DFT results

Formula & Symmetry & Method & Remark & Formation enthalpy [eV atom⁻¹] \\
\hline
rhombohedral LaPdRh3Hg & R3m, rhombohedral & PBEsol+SOC & doubtful: it includes the strain energy of another functional's geometry & -0.33 \\
monoclinic MgHfZr3N5 & Cm, monoclinic & MACE-MPA-0 (machine-learned potential) & - & -1.64 \\
HfZr6In & P-6m2 & LDA & doubtful: it includes the strain energy of another functional's geometry & -0.09 \\
tetragonal Co3IrIn8 & P422, tetragonal & PBEsol & - & -0.05 \\